Simulation summary

[DFT (PBEsol)] Pt2Tl (P6/mmm, No. 191): computed energy band gap = 0.00 eV
[DFT (r2SCAN)] LiYTe2 (P-3m1): volume = 28.9 Å^3/atom
[DFT (r2SCAN)] SrAg2 (Imma): r2SCAN electron-phonon resistivity at 300 K in the lowest-resistivity direction = 8.10 uOhm cm, r2SCAN electrical resistivity anisotropy ratio (max/min) = 1.67, r2SCAN electron-phonon resistivity at 77 K in the Ziman approximation = 2.18 uOhm cm, temperature coefficient of the phonon-limited resistivity at 300 K in r2SCAN = 0.343 % per K, τ_Drude (300 K, r2SCAN) = 23.1 fs, r2SCAN plasma frequency = 4.56 eV
[r²SCAN+rVV10] Ge3Si2O9 (C2, No. 5): mass per unit volume = 3.43 g cm⁻³, E_coh = 5.59 eV atom⁻¹